[r²SCAN, quasi-harmonic to first order] ThCo2Ni3 (space group Cmmm): mean linear thermal expansion at 300 K by r2SCAN = 13.2 10⁻⁶/K, mean linear thermal expansion from 300 to 1000 K by r2SCAN = 13.8 10⁻⁶/K, mean Grüneisen parameter at 300 K by r2SCAN = 2.21, thermal pressure coefficient at 300 K by r2SCAN = 6.31 MPa/K